AgZr6Sn (P-6m2); DFT (PBEsol); ρ 7.620 g/cm³; mean distance to the closest neighbouring atom 3.050 Å; unit-cell parameter a 6.171 Å; c-axis length 5.115 Å; mean distance between the silver site and the 12 closest atoms 3.096 Å
GeSeTe (C2/m); rev-vdW-DF2; electronic density of states near the Fermi level (within about 0.2 eV) 0.435 states/eV per atom; G_VRH 7.29 GPa; polycrystalline Young's modulus (Hill) 19.64 GPa; Poisson's ratio (Voigt–Reuss–Hill average) 0.347
TaWN (P31m); r2SCAN-L; atomic volume 13.0 Å³/atom
Ti2RuAgAl2 (P-6m2); DFT (r2SCAN); E_form -0.39 eV per atom